DFT results

| formula | symmetry | system | functional | remark | Al–Al bond length (most elongated bond, biaxial strain ε = 14%) [angstrom] | Al–Al bond length (most elongated bond, biaxial strain ε = 16%) [angstrom] | Al–Al bond length (most elongated bond, biaxial strain ε = 18%) [angstrom] | Al–Al bond length (most elongated bond, biaxial strain ε = 20%) [angstrom] | Al–Al bond length (most elongated bond, biaxial strain ε = 22%) [angstrom] |
|---|---|---|---|---|---|---|---|---|---|
| aluminum (Al) | Fm$\bar{3}$m | in biaxial tension in (110), equal strains in the plane, free along its normal | r2SCAN | past the first instability in r2SCAN | 3.215 | 3.271 | 3.328 | 3.384 | 3.440 |